DFT results

* zinc germanium dinitride in R3̄m, rhombohedral, biaxial ε_∥ = -2.4%, (0001) plane: PBE (remark: doubtful) harmonic average of the effective mass of holes over crystal directions 0.614 m_0
* B4 magnesium selenide: MS2 harmonic average of the effective mass of holes over crystal directions 0.641 m_0